compound, space group, measured, functional, ΔH_f [eV/atom]
PbF2, Fm-3m, "formation enthalpy = -161.6 kcal/mol (β, 298 K)", BEEF-vdW, -2.52